Task: estimate the r2SCAN+rVV10 result for the (0001) surface of AgPa3O8 in P-3m1.
Answer: valence band maximum below the vacuum level 6.12 eV

Q: What does r²SCAN give for the BiAlSiO5(010) surface in P21/c, #14?
A: The valence band maximum below the vacuum level is 7.11 eV.

Q: What does r2SCAN+rVV10 give for the BaBi2Te4(100) surface in Pnma, #62?
A: The valence band maximum below the vacuum level is 4.71 eV.

Q: What does r²SCAN give for the (100) face of kukharenkoite-(La) (Ba2La(CO3)3F)?
A: The valence band maximum below the vacuum level is 5.89 eV.

Q: What does r²SCAN give for the (001) surface of NaH2PO4 in P21/c?
A: The valence band maximum below the vacuum level is 7.01 eV.

Q: What does r2SCAN+rVV10 give for the NaSnN(10-10) surface in P63mc, #186?
A: The valence band maximum below the vacuum level is 3.08 eV.

Q: What does r²SCAN give for the Cd2(SO4)S(110) surface in I-42d, #122?
A: The valence band maximum below the vacuum level is 7.52 eV.

Task: estimate the r²SCAN result for the (11-20) surface of Ba3MgSi2O8 in P-3m1.
Answer: valence band maximum below the vacuum level 5.66 eV

Q: What does r2SCAN+rVV10 give for the In4SbAsP2(010) surface in Pc, #7?
A: The valence band maximum below the vacuum level is 5.03 eV.

Q: What does r²SCAN give for the AgScHfSe2S2(110) surface in P4122, #91?
A: The valence band maximum below the vacuum level is 5.74 eV.

Task: estimate the r²SCAN result for the (001) surface of Hg3ZnS4 in I-42m.
Answer: valence band maximum below the vacuum level 5.77 eV

Task: estimate the r²SCAN result for the β-Hf2O(PO4)2(100) surface.
Answer: valence band maximum below the vacuum level 7.79 eV

Q: What does r²SCAN give for the Tm3GaO6(110) surface in Cmc21, #36 (remark: 4f levels left out)?
A: The valence band maximum below the vacuum level is 5.82 eV.

Task: estimate the r2SCAN+rVV10 result for the CaPbTe2(10-14) surface in R-3m, #166.
Answer: valence band maximum below the vacuum level 4.65 eV

Task: estimate the r2SCAN+rVV10 result for the Fr2Sc4O7(010) surface in P21/c, #14.
Answer: valence band maximum below the vacuum level 3.33 eV

Task: estimate the r²SCAN result for the SrMo4Re2Se8(1-10) surface in P-1, #2.
Answer: valence band maximum below the vacuum level 5.19 eV

Q: What does r²SCAN give for the CaAl2O4(201) surface in P21/m, #11?
A: The valence band maximum below the vacuum level is 5.53 eV.

Q: What does r2SCAN+rVV10 give for the Ca4Cd2As2Se3(01-13) surface in P-3m1, #164?
A: The valence band maximum below the vacuum level is 4.12 eV.

Task: estimate the r2SCAN+U+rVV10 result for the WSiO5(001) surface in P4/n, #85.
Answer: valence band maximum below the vacuum level 8.88 eV

Task: estimate the r2SCAN+rVV10 result for the matlockite-type PbBrF(001) surface.
Answer: valence band maximum below the vacuum level 7.44 eV

Q: What does r²SCAN give for the (201) face of Cd2InO2(BO3) in Pbam, #55?
A: The valence band maximum below the vacuum level is 5.96 eV.

Task: estimate the r2SCAN+rVV10 result for the (0001) surface of GaS in P-62c.
Answer: valence band maximum below the vacuum level 6.24 eV
As measured, GaS (P63/mmc) has an ionisation energy of 6.5 eV.

Q: What does r²SCAN give for the Al3SbO7(-241) surface in P-1, #2?
A: The valence band maximum below the vacuum level is 7.62 eV.

Q: What does r²SCAN give for the RbAg2NbS4(100) surface in I222, #23?
A: The valence band maximum below the vacuum level is 5.63 eV.

Task: estimate the r2SCAN+rVV10 result for the ordered BeTe0.25Se0.75(11-20) surface in P3m1, #156.
Answer: valence band maximum below the vacuum level 5.41 eV

Q: What does r2SCAN+rVV10 give for the Mg2SnTe4(100) surface in I-4, #82?
A: The valence band maximum below the vacuum level is 5.49 eV.

Task: estimate the r²SCAN result for the (010) surface of BeSi3As2 in Cmc21.
Answer: valence band maximum below the vacuum level 5.01 eV

Q: What does r2SCAN+rVV10 give for the ordered SbTe0.5Se1.5(101) surface in P21/m, #11?
A: The valence band maximum below the vacuum level is 4.65 eV.

Task: estimate the r²SCAN result for the Ga4As2O9(010) surface in Pmc21, #26.
Answer: valence band maximum below the vacuum level 6.65 eV

Q: What does r²SCAN give for the SrSnTe2(110) surface in P4/mmm, #123?
A: The valence band maximum below the vacuum level is 4.11 eV.

Q: What does r²SCAN give for the Sr7Nb2O12(100) surface in P2/c, #13?
A: The valence band maximum below the vacuum level is 4.16 eV.

Q: What does r²SCAN give for the orthorhombic LaGaO3(121) surface?
A: The valence band maximum below the vacuum level is 6.40 eV.